DFT results

Calculations on one Kr atom in ZrSiO4 glass (at one cell's bottleneck, in a ring of 3 Zr, 2 Si and 5 O atoms, centred 2.14 Å from the nearest atom of the undisturbed glass, closest contact Kr to O 2.56 Å) with r²SCAN+rVV10 (remark: not checked against measurements; a learned potential made the glass; bonds of the glass change) yield an activation energy of permeability (peak of the lowest-barrier path across the glass, gas-phase reference) of 3.21 eV, an activation energy for diffusion, from the most stable site to the top of the easiest path through the glass of 2.65 eV and a ZPE-corrected minus uncorrected permeation barrier of 0.02 eV.
With rev-vdW-DF2 on r²SCAN+rVV10 geometries, we obtain for one Ne atom in InGaZnO4 glass (at one cell's bottleneck, in a ring of 2 Ga, 2 In, 1 Zn and 5 O atoms, centred 1.46 Å from the nearest atom of the undisturbed glass, closest contact Ne to O 2.22 Å) (remark: not checked against measurements; a learned potential made the glass; bonds of the glass change; the top is approximate, as no saddle converged) an activation energy of permeability (peak of the lowest-barrier path across the glass, gas-phase reference) of 2.69 eV and an activation energy for diffusion, from the most stable site to the top of the easiest path through the glass of 2.18 eV.
With r²SCAN+rVV10, we obtain for one H2O molecule in Hf2Si2O5N2 glass (at one supercell's bottleneck, with a closest H–O contact of 1.79 Å and its centre 1.18 Å from the nearest atom of the empty host) (remark: not checked against measurements; a learned potential made the glass; bonds of the glass change; for the intact gas, which may also react with the glass; the gas reacts beyond the saddle) an activation energy of permeability (peak of the lowest-barrier path across the glass, gas-phase reference) of 2.13 eV, an activation energy for diffusion, from the most stable site to the top of the easiest path through the glass of 3.03 eV and a ZPE-corrected minus uncorrected permeation barrier of 0.13 eV.
With r²SCAN+rVV10, we obtain for one N2 molecule in amorphous Si2N2O (at one cell's bottleneck, in a ring of 7 Si, 5 N and 2 O atoms, centred 1.54 Å from the nearest atom of the undisturbed glass, closest contact N to O 2.27 Å) (remark: not checked against measurements; a learned potential made the glass; for the intact gas, which may also react with the glass) an activation energy of permeability (peak of the lowest-barrier path across the glass, gas-phase reference) of 4.39 eV, an activation energy for diffusion, from the most stable site to the top of the easiest path through the glass of 3.81 eV and a ZPE-corrected minus uncorrected permeation barrier of 0.07 eV.